DFT results

atomic I adsorbed on Si/Ti-terminated C54-TiSi2(131) (axes a < b < c) / detailed balance with unit sticking on RPBE//rev-vdW-DF2 (remark: the same calculation in rev-vdW-DF2 missed its lab check on binding energies) / log10(kd/s⁻¹) for desorption at 200 °C -14.3 / log10(kd/s⁻¹) for desorption at 300 °C -9.4 / log10(kd/s⁻¹) for desorption at 400 °C -6.0
F_ad on the Si-terminated (112) facet of tetragonal WSi2 / detailed balance with unit sticking on r²SCAN+rVV10//rev-vdW-DF2 (remark: the same calculation in rev-vdW-DF2 missed its lab check on binding energies) / log10(kd/s⁻¹) for desorption at 200 °C -44.6 / log10(kd/s⁻¹) for desorption at 300 °C -34.3 / log10(kd/s⁻¹) for desorption at 400 °C -27.0
adsorbed SiF2I2 on silicon-terminated MoSi2(10-11) (hexagonal polymorph) / detailed balance with unit sticking on optB88-vdW//rev-vdW-DF2 (remark: the same calculation in rev-vdW-DF2 missed its lab check on binding energies) / log10(kd/s⁻¹) for desorption at 200 °C 10.7 / log10(kd/s⁻¹) for desorption at 300 °C 11.7 / log10(kd/s⁻¹) for desorption at 400 °C 12.4
CH3CH(CH3)NCH2 adsorbed on the Ni (111) facet / detailed balance with unit sticking on rev-vdW-DF2 (remark: this method missed its lab check on binding energies) / log10(kd/s⁻¹) for desorption at 200 °C 2.8 / log10(kd/s⁻¹) for desorption at 300 °C 5.4 / log10(kd/s⁻¹) for desorption at 400 °C 7.3
H2 adsorbed on the Ir (211) facet / detailed balance with unit sticking on r²SCAN+rVV10//rev-vdW-DF2 (remark: the same calculation in rev-vdW-DF2 missed its lab check on binding energies; some starts fell apart, so it may be short-lived) / log10(kd/s⁻¹) for desorption at 200 °C 11.5 / log10(kd/s⁻¹) for desorption at 300 °C 11.5 / log10(kd/s⁻¹) for desorption at 400 °C 11.4
SiI2(ads) on PtSi(011) (b < a < c setting) with outermost Si layer / detailed balance with unit sticking on rev-vdW-DF2 (remark: this method missed its lab check on binding energies) / log10(kd/s⁻¹) for desorption at 200 °C -6.4 / log10(kd/s⁻¹) for desorption at 300 °C -2.3 / log10(kd/s⁻¹) for desorption at 400 °C 0.5
CH2CCHCCH on the Ni/Si-terminated (111) surface of NiSi / detailed balance with unit sticking on rev-vdW-DF2 (remark: this method missed its lab check on binding energies) / log10(kd/s⁻¹) for desorption at 200 °C -25.7 / log10(kd/s⁻¹) for desorption at 300 °C -17.7 / log10(kd/s⁻¹) for desorption at 400 °C -12.1
Al(N(CH3)2)2(acac)(ads) on RhAl(110) (Al/Rh termination), acac: acetylacetonate / detailed balance with unit sticking on optB88-vdW//rev-vdW-DF2 (remark: the same calculation in rev-vdW-DF2 missed its lab check on binding energies) / log10(kd/s⁻¹) for desorption at 200 °C -1.9 / log10(kd/s⁻¹) for desorption at 300 °C 2.3 / log10(kd/s⁻¹) for desorption at 400 °C 5.3
CH3CH2CH3 on Si-terminated NbSi2(10-12) / detailed balance with unit sticking on r²SCAN+rVV10//rev-vdW-DF2 (remark: the same calculation in rev-vdW-DF2 missed its lab check on binding energies) / log10(kd/s⁻¹) for desorption at 200 °C 12.2 / log10(kd/s⁻¹) for desorption at 300 °C 12.6 / log10(kd/s⁻¹) for desorption at 400 °C 12.8
HCHO on the Al/Co-terminated (110) surface of CoAl / detailed balance with unit sticking on rev-vdW-DF2 (remark: this method missed its lab check on binding energies) / log10(kd/s⁻¹) for desorption at 200 °C -0.6 / log10(kd/s⁻¹) for desorption at 300 °C 2.6 / log10(kd/s⁻¹) for desorption at 400 °C 4.8
MoCp2Cl2 adsorbed on Mo(110) / detailed balance with unit sticking on r²SCAN+rVV10//rev-vdW-DF2 (remark: the same calculation in rev-vdW-DF2 missed its lab check on binding energies; some starts fell apart, so it may be short-lived) / log10(kd/s⁻¹) for desorption at 200 °C -22.1 / log10(kd/s⁻¹) for desorption at 300 °C -15.1 / log10(kd/s⁻¹) for desorption at 400 °C -10.3
EtCpH adsorbed on Al/Ni-terminated NiAl(110), EtCpH: 1-ethylcyclopentadiene / detailed balance with unit sticking on r²SCAN+rVV10//rev-vdW-DF2 (remark: the same calculation in rev-vdW-DF2 missed its lab check on binding energies) / log10(kd/s⁻¹) for desorption at 200 °C 8.5 / log10(kd/s⁻¹) for desorption at 300 °C 10.1 / log10(kd/s⁻¹) for desorption at 400 °C 11.1
surface-bound H2 on (210)-oriented TiSi (silicon termination, axial lengths b < c < a) / detailed balance with unit sticking on rev-vdW-DF2 (remark: this method missed its lab check on binding energies) / log10(kd/s⁻¹) for desorption at 200 °C 11.3 / log10(kd/s⁻¹) for desorption at 300 °C 11.9 / log10(kd/s⁻¹) for desorption at 400 °C 12.2
CH3CH(CH3)NC(CH3)NC(CH3)CH3 on Ni-terminated δ-Ni2Si(100), axes b < a < c / detailed balance with unit sticking on r²SCAN+rVV10//rev-vdW-DF2 (remark: the same calculation in rev-vdW-DF2 missed its lab check on binding energies) / log10(kd/s⁻¹) for desorption at 200 °C -9.2 / log10(kd/s⁻¹) for desorption at 300 °C -4.1 / log10(kd/s⁻¹) for desorption at 400 °C -0.6
CH3OH on the Co/Si-terminated (100) surface of CoSi / detailed balance with unit sticking on rev-vdW-DF2 (remark: this method missed its lab check on binding energies) / log10(kd/s⁻¹) for desorption at 200 °C 8.2 / log10(kd/s⁻¹) for desorption at 300 °C 9.5 / log10(kd/s⁻¹) for desorption at 400 °C 10.4
AlCpI2 adsorbed on Al/Ir-terminated IrAl(110) / detailed balance with unit sticking on r²SCAN+rVV10//rev-vdW-DF2 (remark: the same calculation in rev-vdW-DF2 missed its lab check on binding energies; some starts fell apart, so it may be short-lived) / log10(kd/s⁻¹) for desorption at 200 °C -23.5 / log10(kd/s⁻¹) for desorption at 300 °C -15.9 / log10(kd/s⁻¹) for desorption at 400 °C -10.6
MoO2 on Si-terminated Mo3Si(110) / detailed balance with unit sticking on rev-vdW-DF2 (remark: this method missed its lab check on binding energies) / log10(kd/s⁻¹) for desorption at 200 °C -42.6 / log10(kd/s⁻¹) for desorption at 300 °C -32.0 / log10(kd/s⁻¹) for desorption at 400 °C -24.5
Ru(Me-amd)2(CO)2 adsorbed on Ru/Si-terminated CsCl-type RuSi(110), Me-amd: N,N'-dimethylacetamidinate / detailed balance with unit sticking on rev-vdW-DF2 (remark: this method missed its lab check on binding energies) / log10(kd/s⁻¹) for desorption at 200 °C 9.4 / log10(kd/s⁻¹) for desorption at 300 °C 11.3 / log10(kd/s⁻¹) for desorption at 400 °C 12.5
CH3CHNCH3 adspecies on the Al termination of CuAl2(001) (theta phase) / detailed balance with unit sticking on optB88-vdW//rev-vdW-DF2 (remark: the same calculation in rev-vdW-DF2 missed its lab check on binding energies) / log10(kd/s⁻¹) for desorption at 200 °C -4.8 / log10(kd/s⁻¹) for desorption at 300 °C -0.8 / log10(kd/s⁻¹) for desorption at 400 °C 2.0
surface-bound cyclo[CH(SiI3)CHCHCHCH] on the Si-terminated RhSi(011) slab (MnP-type bulk cell with b < a < c) / detailed balance with unit sticking on optB88-vdW//rev-vdW-DF2 (remark: the same calculation in rev-vdW-DF2 missed its lab check on binding energies) / log10(kd/s⁻¹) for desorption at 200 °C -0.4 / log10(kd/s⁻¹) for desorption at 300 °C 3.1 / log10(kd/s⁻¹) for desorption at 400 °C 5.6
CHCNH2 adsorbed on the Co (0001) facet / detailed balance with unit sticking on rev-vdW-DF2 (remark: this method missed its lab check on binding energies) / log10(kd/s⁻¹) for desorption at 200 °C -15.2 / log10(kd/s⁻¹) for desorption at 300 °C -9.5 / log10(kd/s⁻¹) for desorption at 400 °C -5.5
AlCpI2 adsorbed on Al/Sc-terminated Al3Sc(111) / detailed balance with unit sticking on optB88-vdW//rev-vdW-DF2 (remark: the same calculation in rev-vdW-DF2 missed its lab check on binding energies) / log10(kd/s⁻¹) for desorption at 200 °C -9.1 / log10(kd/s⁻¹) for desorption at 300 °C -4.5 / log10(kd/s⁻¹) for desorption at 400 °C -1.3
N2H4 adsorbed on W(110) / detailed balance with unit sticking on r²SCAN+rVV10//rev-vdW-DF2 (remark: the same calculation in rev-vdW-DF2 missed its lab check on binding energies) / log10(kd/s⁻¹) for desorption at 200 °C -3.7 / log10(kd/s⁻¹) for desorption at 300 °C 0.0 / log10(kd/s⁻¹) for desorption at 400 °C 2.5
SiHCl3 adsorbed on Si-terminated NiSi2(111) / detailed balance with unit sticking on rev-vdW-DF2 (remark: this method missed its lab check on binding energies) / log10(kd/s⁻¹) for desorption at 200 °C 12.3 / log10(kd/s⁻¹) for desorption at 300 °C 12.9 / log10(kd/s⁻¹) for desorption at 400 °C 13.2